DFT results

Task: estimate the r2SCAN+D3(BJ) result for C7H3F2N (space group No. 11) (external pressure of 3 GPa) (remark: doubtful).
Answer: hole effective mass m_h* harmonically averaged over directions 2.352 m_0

Task: estimate the LDA result for C2H14F4O5SeZr (space group P-1) (remark: doubtful).
Answer: hole effective mass m_h* harmonically averaged over directions 6.264 m_0

Q: What does r²SCAN give for NbHfCaNaO6 (space group No. 216) (remark: doubtful)?
A: The hole effective mass m_h* harmonically averaged over directions is 1.457 m_0.

Q: What does LDA give for ZnLi2GeS4 (space group No. 31)?
A: The hole effective mass m_h* harmonically averaged over directions is 0.792 m_0.

Q: What does rev-vdW-DF2 give for La2SiBr2 (space group No. 164) (remark: doubtful: the gap is so narrow that the bands may be inverted)?
A: The hole effective mass m_h* harmonically averaged over directions is 0.931 m_0.

Q: What does r²SCAN give for AgCaTeF (space group No. 129) (remark: doubtful)?
A: The hole effective mass m_h* harmonically averaged over directions is 0.503 m_0.

Q: What does TPSS give for Al2Ga2NP3 (space group No. 8) (+2% (100) biaxial strain)?
A: The hole effective mass m_h* harmonically averaged over directions is 0.270 m_0.

Task: estimate the mTASK result for HgCdS2 (space group No. 33) (+1.5% (001) biaxial strain, out-of-plane dimension fixed).
Answer: hole effective mass m_h* harmonically averaged over directions 0.356 m_0

Q: What does PBEsol give for KPbCoH6 (space group Cm) (remark: doubtful)?
A: The hole effective mass m_h* harmonically averaged over directions is 1.826 m_0.

Q: What does r²SCAN give for double perovskite La2MgGeO6 (-1% (0001) biaxial strain) (remark: doubtful)?
A: The hole effective mass m_h* harmonically averaged over directions is 1.733 m_0.

Task: estimate the optB88-vdW result for TiHf2SiO8 (space group No. 10).
Answer: hole effective mass m_h* harmonically averaged over directions 1.858 m_0

Q: What does BLYP+D3 give for Zn3Cd3SSe5 (space group No. 8)?
A: The hole effective mass m_h* harmonically averaged over directions is 0.270 m_0.